DFT results

compound, symmetry, system, functional, remark, result
Y2In2AlN5, R-3m, -, AM05, -, calculated band gap 1.37 eV
InCuGeS4, I-4, -, LDA, -, formation energy from the elements -0.52 eV atom⁻¹
HfTa3N4, Pmmm, -, GGA-PBEsol, -, lowest optical phonon frequency at Γ (imaginary shown as negative) -167.3 cm-1
ordered BaZn0.5Cd0.5, P4/mmm, on the lattice of Ba2ZnIn, r²SCAN, -, ab-plane electron-phonon resistivity at 300 K 29.88 uOhm cm; 300 K lattice-scattering resistivity along c 29.64 uOhm cm; dimensionless electron–phonon coupling λel-ph 0.526; mean free path of electrons at 300 K 5.470 nm
AlCu6Mo, P4/mmm, -, PET-OMat-S (machine-learned potential), -, formation energy from the elements 0.10 eV atom⁻¹
Mg3CaH4P4, P2, -, MACE-MPA-0 (machine-learned potential), doubtful: it relaxed to a cell whose proportions differ from the given one's by over 8%, mean atomic volume 18.3 Å³/atom
AgSbSe, Pmn21, -, HSE, doubtful: it includes the strain energy of another functional's geometry, formation energy from the elements -0.02 eV atom⁻¹
HfSnSe3S, Cm, -, r2SCAN+D3(BJ), -, crystallographic density Dx 6.203 g/cc; average nearest-neighbor distance 2.625 Å; lattice parameter a 25.70 Å; b lattice parameter 3.755 Å; c lattice constant 6.491 Å; cell angle beta (conventional cell) 104.5 degrees
Mg4PAsI2, P2/m, -, GGA-PBEsol, -, compression modulus 45 GPa
MoB3 (molybdenum triboride), R-3m, -, PBEsol+DMFT, -, calculated band gap 0.00 eV
RhPt2Si, C2/m, -, r²SCAN, -, DOS within ~0.2 eV of EF 0.702 states/eV per atom
ordered Cd0.5Hg0.5BiAs, Pm, -, optB86b-vdW, -, DOS within ~0.2 eV of EF 0.360 states/eV per atom
Hf2B3C, Imm2, -, PET-OMAD-S (machine-learned potential), -, lowest optical phonon frequency at Γ (imaginary shown as negative) 153.2 cm-1
AgCaSCl, R-3m, on the lattice of CaAgSeCl, r2SCAN+D4, -, calculated band gap 2.18 eV
TeSO6, R-3, -, r²SCAN, -, effective mass of electrons 0.56 mₑ
Sn3TeSeI2, Cm, -, r²SCAN, -, orientationally averaged effective hole mass (harmonic average) 0.323 mₑ; highest Γ-point phonon frequency of the simulation cell 160.1 cm-1; alloy formation enthalpy from the C2/m parent compounds Sn3Se2I2 and Sn3Te2I2 3.883 meV/atom
GeTe2 (germanium ditelluride), P3121, -, HSE, -, crystallographic density Dx 5.250 g/cc; average nearest-neighbor distance 2.609 Å; lattice parameter a 6.667 Å; c lattice constant 8.082 Å; ⟨d⟩ from the Te site to its 2 NNs 2.611 Å
stannite-type HgCu2SiTe4, -, +0.8% uniaxial strain along [100], GGA-PBEsol, -, strain energy 0.228 meV/atom; uniaxial stress σ (positive in tension) 0.328 GPa
ordered Ge0.1Si0.9, Imm2, -, evGW@r2SCAN, -, calculated min. direct gap 1.357 eV
HfPd, P4/nmm, -, PBEsol+SOC, doubtful, Fermi-surface average of vF 2.731 10⁵ m/s
RhAsTe, Pmn21, -, GGA-PBEsol, -, formation energy from the elements -0.50 eV atom⁻¹
Ni2W3, C2/m, -, SevenNet-l3i5 (machine-learned potential), -, mean atomic volume 14.0 Å³/atom
InHg2AgSe3S, Cm, -, HSE, -, calculated band gap 0.53 eV
InAl5Sb6, P3m1, on the lattice of InGa5Sb6, HSE, -, calculated band gap 1.24 eV